Simulation summary

substrate-free ZrO2 film 6 cation layers thick, cut parallel to the (010) plane of the monoclinic P21/c crystal, with 1 × (3 O replaced by 2 N) on each face per 27 Å² cell by HSE06 on r2SCAN+rVV10 geometries (remark: not checked against measurements; the k-mesh can miss a band edge) -> ionisation energy (mean of both faces) 7.79 eV, electron affinity (mean of both faces) 4.02 eV, computed band gap (counting any surface states) 3.8 eV
freestanding (001)-oriented nonpolar Pbcn HfO2 thin film with a thickness of 6 cation layers, indexed on a 4.9 × 5.7 × 5.2 Å cell, with 1 H2O taken up on each face per 28 Å² cell by r2SCAN+rVV10 (remark: the same calculation in HSE06 missed its lab check; sensitive to the arrangement of H; the k-mesh can miss a band edge) -> ionisation energy (from the bulk band edge, mean of both faces) 6.75 eV
substrate-free Hf0.5Zr0.5O2 film 6 cation layers thick, cut parallel to the (010) plane of the monoclinic P21/c crystal, Hf and Zr in alternate planes, with 2 HF taken up on each face per 27 Å² cell by r2SCAN+rVV10 (remark: not checked against measurements; sensitive to the arrangement of H; the k-mesh can miss a band edge) -> ionisation energy (mean of both faces) 7.66 eV, electron affinity (mean of both faces) 3.23 eV, computed band gap (counting any surface states) 4.4 eV